| crystal | symmetry | case | functional | remark | result |
|---|---|---|---|---|---|
| InGa$_3$Al$_4$As$_8$ | Pm | neutral As vacancy (site 6 of 8), pure-element reservoirs, 64-atom supercell | LDA | doubtful: it includes the strain energy of another functional's geometry | formation energy 4.25 eV |
| TiGe3O8 | Pmmm | Sb substituting for Ti, 1 in 4 | LDA | - | net spin moment of the cell 0.926 μB; largest spin moment on one atom 0.422 μB |